Computed values

BaSrPt (I4mm); PBEsol; computed electronic band gap 0.00 eV
CuHg<sub>2</sub>GaTe<sub>3</sub>S (Cm), +3.6% biaxial strain in the (001) plane, other dimensions held; LDA; computed electronic band gap 0.00 eV
Zr<sub>2</sub>PdSi<sub>2</sub> (C2/m); HSE12; computed electronic band gap 0.00 eV
RhCu4Al3 (P3m1); r²SCAN; computed electronic band gap 0.00 eV
Ti<sub>4</sub>AuSiN<sub>2</sub> (P-6m2); mBEEF; computed electronic band gap 0.00 eV
NiGa2Al6 (P-62m); LDA; computed electronic band gap 0.00 eV
chalcopyrite ZnGeSb<sub>2</sub>, -3% biaxial strain in the (001) plane; HSE06; computed electronic band gap 0.53 eV
anti-K2NiF4-type Ca<sub>4</sub>Sb<sub>2</sub>O, on the lattice of Ca4Bi2O; r²SCAN0; computed electronic band gap 2.54 eV